Simulation summary

Compound  System  Method  Remark  BE(Ru 3d5/2) relative to the Fermi edge with single-line experimental calibration [eV]  Ruthenium 3d5/2 core-electron binding energy shift (ΔCEBE) from the same level in the substrate [eV]  Ru 3d5/2 CLS in the initial-state approximation, relative to the substrate peak [eV]  Core-hole screening contribution to the Ru 3d5/2 BE shift relative to the substrate signal [eV]
Ru(0001)-p(2×2)-O (θ = 1/4, hcp sites)  surface Ru atom (bonded to O and 9 Ru, and to N of the adsorbate; 1.1 Å below the adsorbate-free surface's top heavy atom; one of 2 alike) beside intact adsorbed benzotriazole, 0.99 nm⁻² coverage  r²SCAN ΔSCF on r²SCAN+rVV10 geometries  its lab check passed, but had no case like this  280.07  0.08  0.15  -0.07